DFT results

compound; case; functional; d(Al–C) for the bond formed by the reaction [Å]; Mayer bond order of the Al–C bond formed in the reaction
the reactant complex of the gas-phase ligand exchange ScCp2Cl + AlCl3 → ScCpCl2 + AlCpCl2; singlet; ωB97X-D3(BJ); 3.86; 0.00